{"compound": "a-ZrO2/a-Al2O3 interface with a nearby oxygen vacancy", "system": "mixed Al/Zr coordination (1 Al, 2 Zr), 0.1 Å inside a-Al2O3 from interface 1, E_F at the top of the a-ZrO2 valence band, μ set by molecular O2", "method": "HISS", "remark": "one site in one model; a nearby site is lower; a lower state of another sort isn't counted; not checked against measurements", "formation energy (q = 0) [eV]": 6.99}